Computed values

Within MEAM (force field), PdCo<sub>4</sub> (Cmcm) (+3% uniaxial strain along [100]) is found to have a volume of 12.0 Å³ per atom.